We ran SevenNet-0 (machine-learned potential) on ordered NiSi₀.₂₅Ge₀.₇₅ (Pm) and found that its volume is 13.3 Å³/atom.

We ran MEAM (force field) on B2 PtAl (Pm3̄m) (-1.5% biaxial strain in the (001) plane) and found that its volume is 13.9 Å³/atom.

When PbMg₃S₄ (R3m) (at 3 GPa) is calculated with MACE-MPA-0 (machine-learned potential), the volume is 24.5 Å³/atom.

When NiCuAl2 (P4/mmm) is calculated with SevenNet-0 (machine-learned potential) (remark: doubtful: it relaxed to a cell whose proportions differ from the given one's by over 8%), the volume is 12.8 Å³/atom.